formula; symmetry; theory; remark; result
Al2MgS4; I-42d, no. 122; r2SCAN meta-GGA; -; net magnetic moment μ 0.00 μB per atom
CdCaF4; R-3m, no. 166; r2SCAN meta-GGA; -; average volume per atom 13.2 Å³ per atom
CuFeVS4; P-42c; r2SCAN meta-GGA; -; average volume per atom 22.4 Å³ per atom
SrHfO3; R-3; r2SCAN meta-GGA; -; net magnetic moment μ 0.00 μB per atom
NiCuF4; I41md, no. 109; a study of an altermagnet's splitting in HSE06 (with r2SCAN+U's k-mesh correction); from a coarse k-mesh; HSE06-calculated average altermagnetic (AM) splitting of opposite-spin bands 0.036 eV
PdSeS; P212121, no. 19; r2SCAN+rVV10; -; E_exf per unit area 26.3 meV/Å²
FeO; Cccm, no. 66; r2SCAN+U; -; computed direct band gap 1.20 eV
Ti2CuYS6; R-3, no. 148; r2SCAN+rVV10; -; "mass per unit volume 3.73 g cm⁻³; E_compound − E_competing phases 74 meV/atom; cohesion energy 5.18 eV per atom"